DFT results

[r2SCAN molecular dynamics] reconstructed, initially unterminated m-HfO2(001) with 2 Cl substituting for each O (0.9 per nm²), recoil ejection of HfCl from the surface, kick along the outward normal to the group HfCl as a whole, which has 4 Hf-O bonds to the surface and whose Hf lies 1.77 Å below the highest atom, 1.06 nm² cell at 0 K, one trajectory after a recoil of 20.65 eV, the departing fragment being the kicked atoms with any ligands that hung on them, less any that have broken away (remark: may be off, as the trajectory didn't conserve energy well): force opposing the fragment's departure at 117.64 fs = 2.70 eV/Å, force opposing the fragment's departure at 144.55 fs = 4.18 eV/Å, force opposing the fragment's departure at 177.55 fs = 1.82 eV/Å, force opposing the fragment's departure at 222.55 fs = 1.12 eV/Å, force opposing the fragment's departure at 273.54 fs = 2.71 eV/Å
[ωB97M-V/C-PCM//B3LYP-D4] the aqueous cleavage of the Ga-P bond of Ga(OH)2(H2O)-PH2 (a cluster model of GaP) by H3PO4, 1 further explicit water, etchant at 1 mol/L, a path on which the metal first binds the new group (remark: this method missed its lab check; the change with temperature is unreliable; the metal has fewer neighbors than in many solids, so may react far more easily than its film; the metal may hold too few waters; ωB97M-V's barriers on metals are below measured ones): log10(k_Eyring/s⁻¹) per bond at 80 °C with 1 mol/L etchant = 4.1, log10(k_Eyring/s⁻¹) per bond at 160 °C with 1 mol/L etchant = 5.8